Computed values

formula & case & theory & remark & Zn 1s XPS binding energy shift (initial-state approximation) referenced to the mean of all Zn sites in the defect-free film [eV] & initial-state Zn 1s core-level shift (CLS) from the same atom's binding energy in the pristine structure [eV] \\
\hline
a-InGaZnO4 at a low density of 5.53 g/cm³ & Zn atom (bonded to 4 O; 2.47 Å from the defect) at an O vacancy holding one H (charge -1; as H on metal; the missing O was bonded to 1 Ga and 2 Zn; nearest metals Zn at 1.8 Å, Zn at 2.5 Å, Ga at 2.7 Å, Zn at 3.4 Å and Ga at 3.8 Å) & DFT (r2SCAN) & not checked against measurements; a learned potential made the glass; metals trap two of the electrons, and in HSE06 such forms are almost never as stable as charge +1; without the cell's charged background, about 0.2 eV higher per unit of positive charge; with the core hole its sign may differ & 0.10 & 0.48 \\